First-principles data

NaSiSe2 (C2/m, monoclinic)
functional: hybrid DFT (HSE06)
theoretical smallest direct band-gap energy E_g,dir: 3.37 eV
theoretical fundamental gap including spin–orbit effects: 3.11 eV